r²SCAN predicts that an O atom (bonded to 1 In, 1 Ga and 1 Zn; 3.91 Å from the defect) at an O vacancy holding one H (charge +1; as H on metal; the missing O was bonded to 2 In, 1 Ga and 1 Zn; nearest metals Zn at 2.1 Å, Ga at 2.2 Å, In at 2.6 Å, In at 2.7 Å and Ga at 3.3 Å) in underdense amorphous InGaZnO4 of density 4.75 g/cm³ (remark: such values missed their lab check; a learned potential made the glass) has a ¹⁷O quadrupolar coupling constant C_Q of 4.80 MHz and an asymmetry parameter of the nuclear quadrupole interaction of 0.47.